First-principles data

Q: What does HSE give for Te incorporated on the S sublattice (site 4 of 4) in Hg2ZnS2Se (space group Cm, No. 8) (1 in every 12 substituted) (remark: doubtful: it includes the strain energy of another functional's geometry)?
A: The substitution energy E_sub is 0.38 eV.